Simulation summary

amorphous InGaZnO4 (cooled at 270 K/ps), O atom (bonded to 1 In, 1 Ga and 1 Zn; to 1 Ga and 2 Zn without the defect; 2.88 Å from the defect) at interstitial H (charge -1; as H on metal; nearest metals Zn at 1.6 Å, In at 1.8 Å, Zn at 3.0 Å, Ga at 3.2 Å and In at 3.3 Å) by r²SCAN (remark: not checked against measurements; a learned potential made the glass; usually not the lowest form at this charge; includes a lasting rearrangement of the glass; without the cell's charged background, about 0.2 eV higher per unit of positive charge; with the core hole its sign may differ) → initial-state O 1s binding-energy shift (relative to its element's mean in the defect-free film) -0.63 eV, initial-state O 1s binding-energy shift (relative to the same atom without the defect) 0.16 eV
a-InZnO (In:Zn = 1:1), O atom (bonded to 2 In and 2 Zn; 3.10 Å from the defect) at interstitial H (charge -1; as H on metal; nearest metals Zn at 1.7 Å, In at 1.8 Å, Zn at 2.5 Å, In at 2.8 Å and Zn at 3.3 Å) by r²SCAN (remark: not checked against measurements; a learned potential made the glass; usually not the lowest form at this charge; without the cell's charged background, about 0.2 eV higher per unit of positive charge; with the core hole its sign may differ) → initial-state O 1s binding-energy shift (relative to its element's mean in the defect-free film) 0.26 eV, initial-state O 1s binding-energy shift (relative to the same atom without the defect) 0.07 eV
amorphous oxide with a metal composition of In:Ga:Zn = 3:1:1, O atom (bonded to 1 In and 3 Zn; 3.98 Å from the defect) at interstitial H (charge +1; as a hydroxyl; nearest metals In at 2.6 Å, Zn at 2.7 Å, In at 2.7 Å, Ga at 2.7 Å and In at 2.8 Å) by r²SCAN (remark: not checked against measurements; a learned potential made the glass; without the cell's charged background, about 0.2 eV higher per unit of positive charge; with the core hole its sign may differ) → initial-state O 1s binding-energy shift (relative to its element's mean in the defect-free film) -0.05 eV, initial-state O 1s binding-energy shift (relative to the same atom without the defect) 0.10 eV
a-InGaO (In:Ga = 1:2), O atom (bonded to 1 In and 2 Ga; 3.22 Å from the defect) at an O vacancy (charge +2; the missing O was bonded to 4 Ga; nearest metals Ga at 2.1 Å, Ga at 2.1 Å, Ga at 2.1 Å, Ga at 2.2 Å and Ga at 3.3 Å) by r²SCAN (remark: not checked against measurements; a learned potential made the glass; without the cell's charged background, about 0.2 eV higher per unit of positive charge; with the core hole its sign may differ) → initial-state O 1s binding-energy shift (relative to its element's mean in the defect-free film) 0.94 eV, initial-state O 1s binding-energy shift (relative to the same atom without the defect) 0.33 eV
amorphous oxide with a metal composition of In:Ga:Zn = 3:1:2, O atom (bonded to 2 In and 1 Zn; 3.02 Å from the defect) at an O vacancy holding one H (charge +1; as H on metal; the missing O was bonded to 1 In, 1 Ga and 2 Zn; nearest metals Zn at 2.0 Å, Zn at 2.0 Å, In at 2.5 Å, Ga at 2.9 Å and Ga at 3.2 Å) by r²SCAN (remark: not checked against measurements; a learned potential made the glass; without the cell's charged background, about 0.2 eV higher per unit of positive charge; with the core hole its sign may differ) → initial-state O 1s binding-energy shift (relative to its element's mean in the defect-free film) -0.78 eV, initial-state O 1s binding-energy shift (relative to the same atom without the defect) -0.06 eV
amorphous oxide with a metal composition of In:Ga:Zn = 5:1:3, O atom (bonded to 2 In and 1 Zn; to 2 In and 2 Zn without the defect; 2.92 Å from the defect) at an O vacancy holding two H (charge 0; as two H on metals; the missing O was bonded to 3 In and 1 Zn; nearest metals In at 1.9 Å, In at 2.5 Å, In at 2.5 Å, Zn at 2.6 Å and In at 3.6 Å) by r²SCAN (remark: not checked against measurements; a learned potential made the glass; with the core hole its sign may differ) → initial-state O 1s binding-energy shift (relative to its element's mean in the defect-free film) -0.64 eV, initial-state O 1s binding-energy shift (relative to the same atom without the defect) -0.50 eV
amorphous oxide with a metal composition of In:Ga:Zn = 4:2:3, O atom (bonded to 2 In and 2 Zn; 3.82 Å from the defect) at interstitial H (charge -1; as a hydroxyl; nearest metals In at 2.6 Å, In at 2.8 Å, Zn at 2.8 Å, In at 2.9 Å and Zn at 3.0 Å) by r²SCAN (remark: not checked against measurements; a learned potential made the glass; it may ionize in a larger cell; metals trap two of the electrons, and in HSE06 such forms are almost never as stable as charge +1; without the cell's charged background, about 0.2 eV higher per unit of positive charge; with the core hole its sign may differ) → initial-state O 1s binding-energy shift (relative to its element's mean in the defect-free film) -0.55 eV, initial-state O 1s binding-energy shift (relative to the same atom without the defect) -0.02 eV
amorphous In-Ga-Zn oxide (In:Ga:Zn = 1:1:4), O atom (bonded to 1 Ga and 3 Zn; to 1 Ga and 2 Zn without the defect; 2.41 Å from the defect) at an O vacancy holding one H (charge -1; as H on metal; the missing O was bonded to 1 Ga and 2 Zn; nearest metals Zn at 1.6 Å, Zn at 1.7 Å, Zn at 2.1 Å, Zn at 2.2 Å and Zn at 3.3 Å) by r²SCAN (remark: not checked against measurements; a learned potential made the glass; it may ionize in a larger cell; metals trap two of the electrons, and in HSE06 such forms are almost never as stable as charge +1; includes a lasting rearrangement of the glass; without the cell's charged background, about 0.2 eV higher per unit of positive charge; with the core hole its sign may differ) → initial-state O 1s binding-energy shift (relative to its element's mean in the defect-free film) 0.12 eV, initial-state O 1s binding-energy shift (relative to the same atom without the defect) 0.08 eV
amorphous oxide with a metal composition of In:Ga:Zn = 1:1:2, O atom (bonded to 3 Zn; to 4 Zn without the defect; 3.40 Å from the defect) at interstitial H (charge +1; as a hydroxyl; nearest metals Zn at 2.2 Å, Zn at 2.4 Å, Zn at 2.5 Å, Ga at 2.5 Å and In at 2.7 Å) by r²SCAN (remark: not checked against measurements; a learned potential made the glass; without the cell's charged background, about 0.2 eV higher per unit of positive charge; with the core hole its sign may differ) → initial-state O 1s binding-energy shift (relative to its element's mean in the defect-free film) -0.57 eV, initial-state O 1s binding-energy shift (relative to the same atom without the defect) -0.57 eV
amorphous oxide with a metal composition of In:Ga:Zn = 2:2:1, O atom (bonded to 3 In and 1 Ga; 2.75 Å from the defect) at interstitial H (charge -1; as H on metal; nearest metals In at 1.9 Å, In at 2.0 Å, Ga at 2.6 Å, Ga at 3.1 Å and In at 3.1 Å) by r²SCAN (remark: not checked against measurements; a learned potential made the glass; usually not the lowest form at this charge; without the cell's charged background, about 0.2 eV higher per unit of positive charge; with the core hole its sign may differ) → initial-state O 1s binding-energy shift (relative to its element's mean in the defect-free film) 0.26 eV, initial-state O 1s binding-energy shift (relative to the same atom without the defect) 0.00 eV
amorphous oxide with a metal composition of In:Ga:Zn = 5:1:6, O atom (bonded to 2 In and 2 Zn; 3.14 Å from the defect) at an O vacancy (charge +2; the missing O was bonded to 2 In and 2 Zn; nearest metals Zn at 2.0 Å, Zn at 2.4 Å, In at 2.4 Å, In at 2.7 Å and Zn at 3.0 Å) by r²SCAN (remark: not checked against measurements; a learned potential made the glass; without the cell's charged background, about 0.2 eV higher per unit of positive charge; with the core hole its sign may differ) → initial-state O 1s binding-energy shift (relative to its element's mean in the defect-free film) 0.46 eV, initial-state O 1s binding-energy shift (relative to the same atom without the defect) 0.39 eV
a-GaZnO (Ga:Zn = 1:5), O atom (bonded to 4 Zn; 3.16 Å from the defect) at an O vacancy (charge +2; the missing O was bonded to 1 Ga and 2 Zn; nearest metals Zn at 2.3 Å, Zn at 2.6 Å, Zn at 2.7 Å, Zn at 2.7 Å and Ga at 3.1 Å) by r²SCAN (remark: not checked against measurements; a learned potential made the glass; includes a lasting rearrangement of the glass; without the cell's charged background, about 0.2 eV higher per unit of positive charge; with the core hole its sign may differ) → initial-state O 1s binding-energy shift (relative to its element's mean in the defect-free film) 0.10 eV, initial-state O 1s binding-energy shift (relative to the same atom without the defect) 0.36 eV